Calculated properties

| Compound | Method | W_sep [J/m^2] |
|---|---|---|
| TiC/2.1 nm HfO2/0.5 nm SiO2 (O-plane vacancies: 3, contact-plane vacancies: 4, 2nd plane: 3 N) | PBEsol rigid separation | 9.74 |
| TiN-gated stack (high-k: 1.9 nm HfO2, IL: 0.7 nm SiO2) incorporating 3 N (O plane) and 4 Al (contact plane) | PBEsol | 6.79 |